## regular Si–Si bond near the Si(001)/Si₄O₅N₂ interface, interface 2, depth 0.1 Å into a-Si₄O₅N₂, CN(N) = 1, CN(Si) = 3
HISS results
remark: one site in one model; shallow levels aren't counted; a lower state of another sort isn't counted
defect charge stable across the Si bandgap: 0.00 e

## gas-phase dissociative electron attachment e⁻ + MoMeF → MoMe + F⁻
CCSD(T)//ωB97X-D3(BJ) results
remark: not checked against measurements
reaction threshold energy from thermochemistry at 0 K: 1.81 eV

## bulk SiGe (F-43m) in which 3.7% of the germanium sites are occupied by gallium (impurity density 8.7×10²⁰ cm⁻³), ordered alloy phase, periodic dopants in the neutral charge state, undoped r2SCAN lattice vectors, spin-orbit effects omitted
TASK on r2SCAN geometries results
remark: not checked against measurements
impurity scattering potential for holes (rms matrix element times cell volume) at q = 0.65 Å⁻¹ and 0.43 eV from the valence band edge: 41 eV Å³

## polar Pca2₁ ZrO₂ containing Co on 9.38% of cation sites together with compensating O-site vacancies on 4.69% of O sites, 0 GPa, Zr₂₉Co₃O₆₁ quasirandom supercell, single configuration
DFT (PBEsol) results
remark: not checked against measurements
theoretical E_gap (counting any defect levels): 0.4 eV

## Ga-doped anatase TiO₂ with 4 Ga substituting for Ti and 2 oxygen vacancies per 8 formula units, most favorable arrangement found, P1 symmetry, no external stress
r2SCAN+rVV10 results
remark: not checked against measurements; the anatase cell is probably only metastable; the anatase cell is partly reconstructed
smallest of the lattice parameters a, b and c: 3.371 Å
second-largest lattice parameter: 3.749 Å
largest lattice constant: 10.041 Å
volume per formula unit: 31.72 Å3
maximum displacement d_max from ideal sites: 1.45 Å

## reaction of Si(NH₂)₃(NHSi(NH₂)₃) with HF in water to yield SiF(NH₂)₃ and Si(NH₂)₄, 1 M undissociated species in pure water, implicit solvent only
PBE0-D3(BJ)/SMD//B3LYP-D4 results
remark: checked against only a few measurements; the continuum hydrates HF too weakly
Gibbs free energy of reaction at 25 °C: -84.8 kJ mol⁻¹

## wurtzite ZnO with Mg on 50% of the cation sites, (0001) film at -2% biaxial strain, one quasi-random Zn24Mg24O48 cell, uniform polarization reversal through the layered hexagonal structure
r2SCAN meta-GGA results
remark: the same calculation in r2SCAN+rVV10 missed its lab check; real films switch at far lower fields
E_c (intrinsic, max. path slope, forward): 32.7 MV/cm
intrinsic E_c from the steepest slope of the path (backward): 32.8 MV/cm

## amorphous Si₃N₄, surface groups: 4.3 NH₂/nm² + 4.3 NH/nm², reaction NH2* + aniline → NHPh* + NH3, surface cell area 1.16 nm², p = 10 Pa
transition-state theory on r2SCAN+rVV10 results
remark: this method missed its lab check on sticking probabilities; its edge-sharing tetrahedra may be unusually reactive; one patch of a glass that a learned potential made; the slab has a lower form; with estimated vibrations
log10 of the backward rate constant (s⁻¹) at 250 °C: -4.1
log10 of the reactive uptake coefficient at 250 °C: -15.4

## gaseous OsMe4, name: tetramethylosmium
binary-encounter-Bethe (BEB) theory on Hartree-Fock orbitals with an ωB97M-V threshold results
remark: not checked against measurements; Hartree-Fock's electronic state may differ from DFT's
maximum total electron-impact ionization cross section: 19.5 Å²
position of the maximum in the electron ionisation cross-section: 70 eV

## clean Si(001)-2×1, reaction AsH3(g) → AsH2* + H* (dissociative adsorption; AsH2 goes to the Si atom and H to the Ge atom) at neighbouring atoms of two dimers in one row (bare Si and bare Ge), 2.36 nm² cell
HSE06-D3(BJ)//r2SCAN+rVV10 results
remark: r2SCAN+rVV10 missed its lab check on barriers; a state with two lone dangling bonds may have a lower, spin-polarized form
activation energy from the adsorbed state: 0.48 eV
ΔE‡ measured from the infinitely separated reactants: -0.70 eV
reverse reaction barrier: 1.29 eV

## amorphous InGaZnO_x (In/Ga/Zn molar ratio 5/1/3), O atom (bonded to 2 In and 2 Zn; 3.78 Å from the defect) at an O vacancy (charge 0; the missing O was bonded to 1 Ga and 2 Zn; nearest metals Ga at 1.6 Å, Zn at 1.7 Å, Zn at 1.7 Å, Zn at 3.0 Å and Zn at 3.2 Å)
r2SCAN meta-GGA results
remark: such values missed their lab check; a learned potential made the glass
electric quadrupole coupling constant C_Q of the O-17 nucleus: 0.89 MHz
EFG asymmetry parameter η: 0.28

## nickel interstitial in hydrogenated SiCN glass, 39 at.% hydrogen, in charge state +1, E_F = (E_VBM + E_CBM)/2, averaged over the most favourable site per cell
PBEsol on r2SCAN geometries results
remark: not checked against measurements; the glass is a bond-switching model; the glass settled further in some cells
insertion energy relative to bulk Ni: 2.38 eV
solution energy (atomic Ni reference): -3.08 eV